Simulation summary

Q: What does r2SCAN meta-GGA give for the (01-15) surface of Cr3N2 (R-3c)?
A: The workfunction is 3.89 eV.

Q: What does r2SCAN meta-GGA give for the (010) facet of Ti₃GeC (Cmcm, #63)?
A: The workfunction is 4.77 eV.

Task: estimate the r2SCAN meta-GGA result for the (101̄4) facet of Ga₂Ni₃Zr (P6₃/mmc, #194).
Answer: workfunction 4.24 eV

Task: estimate the r2SCAN meta-GGA result for the (213̄0) facet of Al₃RhTb₂ (P6₃/mmc, #194).
Answer: workfunction 3.39 eV

Q: What does r2SCAN meta-GGA give for the (10-1) surface of La3Cu2In3 (C2/m)?
A: The workfunction is 3.18 eV.

Q: What does r²SCAN+rVV10 give for the (110) facet of TlDy₃S (Pnma, #62)?
A: The workfunction is 3.12 eV.

Q: What does r2SCAN meta-GGA give for the (210) facet of RhNi₃Si₄ (Pmn2₁, #31) (no spin)?
A: The workfunction is 4.66 eV.

Q: What does r²SCAN+rVV10 give for the (312) facet of In₄Se (I4/m, #87)?
A: The workfunction is 4.08 eV.

Q: What does r2SCAN meta-GGA give for the (10-10) surface of 4H-BaRhO3 (P63/mmc)?
A: The workfunction is 3.45 eV.

In experiments on Zr (P63/mmc), the work function is 4.21 eV (polycrystal, thermionic).
Task: estimate the r2SCAN meta-GGA result for the (112̄1) facet of hexagonal close-packed zirconium.
Answer: workfunction 3.34 eV

Q: What does r2SCAN meta-GGA give for the (101̄1) facet of Al₃RuNb₂ (P6₃/mmc, #194)?
A: The workfunction is 4.28 eV.

Q: What does r2SCAN meta-GGA give for the (213) facet of Zn₃Pt (I4/mmm, #139)?
A: The workfunction is 4.47 eV.

Q: What does r2SCAN meta-GGA give for the (0001) surface of Y2Se (R-3m)?
A: The workfunction is 3.33 eV.

Q: What does r2SCAN meta-GGA give for the (001) facet of Fe₂HfSi₂ (Pbcm, #57)?
A: The workfunction is 4.35 eV.

Q: What does r2SCAN meta-GGA give for the (202̄5) facet of InPd₃Sr₂ (R3̄m, #166)?
A: The workfunction is 2.89 eV.

Task: estimate the r2SCAN meta-GGA result for the (310) surface of Hf4NbC4 (I4/m).
Answer: workfunction 3.66 eV